Calculated properties

* rutile RuO2(101)/tetragonal W5Si3(110) interface: r2SCAN+rVV10 work of separation 3.61 J/m², shortest distance across 1.84 Å, contact potential 0.591 eV
* monoclinic As2Se3(010)/orthorhombic Sr2SnS4(100) interface: r2SCAN+rVV10 work of separation 0.402 J/m², shortest distance across 3.07 Å, interface dipole 0.325 eV
* P63/mmc Tm(10-10) on Fm-3m CaS(100): r2SCAN+rVV10 (remark: this method failed a lab check: work of separation) work of separation 0.852 J/m²
* hexagonal WSe2(0001)/rhombohedral Ga2O3(0001) interface: r2SCAN+rVV10 work of separation 0.455 J/m², shortest distance across 2.90 Å, interface dipole -0.740 eV
* cubic SrCl2(111)/orthorhombic PdSe2(001) interface: r2SCAN+rVV10 work of separation 0.256 J/m², shortest distance across 3.24 Å, interface dipole 0.0730 eV
* cubic AlP(100)/monoclinic AlNbO4(001) interface: r2SCAN+rVV10 work of separation 0.876 J/m², shortest distance across 1.83 Å, interface dipole 1.85 eV
* Pt(111) on HfO2(001) (baddeleyite structure): r2SCAN+rVV10 (remark: this method failed a lab check: a work of adhesion's change between two substrates) work of separation 1.40 J/m², work of adhesion (at most twice the metal's surface energy) 1.40 J/m², contact angle 110 degrees
* rhombohedral Ga2O3(0001)/rhombohedral ZnPdF6(0001) interface, coincidence cell 2: r2SCAN+rVV10 work of separation 1.62 J/m², shortest distance across 1.99 Å, interface dipole -1.86 eV
* Fm-3m LiCl(100) on F-43m ZnTe(110): r2SCAN+rVV10 work of separation 0.172 J/m², shortest distance across 3.29 Å, interface dipole 0.0447 eV
* trigonal Pr2O3(0001)/cubic GaAs(111)B interface: r2SCAN+rVV10 work of separation 1.06 J/m², shortest distance across 1.81 Å, interface dipole -0.742 eV
* C15 PrMg2(100)/cubic SrSe(100) interface: r2SCAN+rVV10 (remark: this method failed a lab check: work of separation) work of separation 0.882 J/m²
* P213 CoSi(111) on P42/nmc ZrO2(101), fit 2: r2SCAN+rVV10 (remark: this method failed a lab check: work of separation) work of separation 2.01 J/m²